First-principles data

| Compound | Symmetry | Method | Result |
|---|---|---|---|
| Cl6 Li1 Rb2 V1 | #166 | r2SCAN+U | enthalpy of formation -1.96 eV per atom |
| Ag1 Al3 S5 | #1 | r2SCANh | enthalpy of formation -1.12 eV per atom |
| LiBaPb2MgF9 | Cm | an optimally tuned hybrid with spin-orbit coupling | calculated band gap E_g 7.66 eV |
| Al1 Cs1 F6 Hg2 | #131 | r²SCAN | enthalpy of formation -2.70 eV per atom |